First-principles data

At the DFT-PBEsol level, the band of the Si-O stretch of OH bonded to Si (mixed with the motion of the slab's own bonds; the higher in wavenumber of 2 such; one mode per cell) at the reacting site before the step O-HfCl3* + O → O-HfOCl2* + Cl (earlier: HfCl4 binds at O-H and loses Cl as HCl) on α-cristobalite SiO2(101) surface with 4.9 single silanol groups per nm² (1.6 nm² cell) (remark: not checked against measurements) shows an I_IR per cell (E ⊥ surface) of 8.8 km/mol.